ScMg2Rh2 [Cmmm] | DFT (r2SCAN) | volume 17.9 Å³ per atom